1. alpha-tellurium dioxide, iridium dopant on a tellurium site (Ir_{Te}): r2SCAN with HSE06 band edges (remark: a further charge may be stable; the carriers may be the host's own; a charge may not be stable) lowest value of q among the stable charge states -5 e
2. ordered Ga0.125Al0.875N [Cm, #8], sodium dopant on an aluminum site (Na_{Al}), chemically ordered alloy, 2a site, 4 N neighbors, mean bond length 1.90 Å: HSE06 hybrid DFT (remark: a lower state may be missing; a further charge may be stable) lowest value of q among the stable charge states -2 e
3. c-boron nitride, palladium dopant on a boron site (Pd_{B}): HSE06 hybrid DFT (remark: a charge may not be stable) lowest value of q among the stable charge states -3 e
4. ordered In0.25Al0.75P [P-43m, #215], titanium interstitial (Ti_{i}), chemically ordered alloy: HSE06 hybrid DFT (remark: a lower state may be missing; a further charge may be stable; this method missed its lab check) lowest value of q among the stable charge states 0.00 e
5. orthorhombic lead zirconate, silicon dopant on a lead site (Si_{Pb}), 4g Wyckoff position, first coordination shell of 4 oxygen atoms at an average distance of 2.50 Å: r2SCAN with HSE06 band edges (remark: a charge may not be stable; a lower state may be missing; the carriers may be the host's own) lowest value of q among the stable charge states -2 e
6. Ga7AlAs8 [F-43m], Pd on Al's site, an ordered alloy: r2SCAN with HSE06 band edges (remark: a charge may not be stable; a lower state may be missing; a further charge may be stable) lowest value of q among the stable charge states -2 e
7. ordered AlSb0.5As0.5 [P-4m2, #115], gold dopant on an aluminum site (Au_{Al}), chemically ordered alloy: HSE06 hybrid DFT (remark: a charge may not be stable) lowest value of q among the stable charge states -2 e
8. ordered Mg0.75Cd0.25Te [P-43m, #215], silicon interstitial (Si_{i}), chemically ordered alloy: r2SCAN+rVV10 with HSE06 band edges (remark: a lower state may be missing; a charge may not be stable; a further charge may be stable) lowest value of q among the stable charge states -2 e
9. MgZnSe2 [P-4m2], Nb on Mg's site, an ordered alloy: HSE06 hybrid DFT lowest value of q among the stable charge states 0.00 e
10. ordered Mg0.125Zn0.875Se [F-43m, #216], titanium interstitial (Ti_{i}), chemically ordered alloy: DD-RSH-CAM (remark: a lower state may be missing; a further charge may be stable; this method missed its lab check) lowest value of q among the stable charge states 0.00 e
11. Dy2O3 [#206], platinum on the dysprosium site, Wyckoff position 24d, coordinated by 6 O at an average distance of 2.28 Å: HSE06 hybrid DFT (remark: a further charge may be stable) lowest value of q among the stable charge states -3 e
12. ordered Ga0.75Al0.25P [P-43m, #215], ruthenium dopant on a gallium site (Ru_{Ga}), chemically ordered alloy: HSE06 hybrid DFT (remark: a charge may not be stable) lowest value of q among the stable charge states -2 e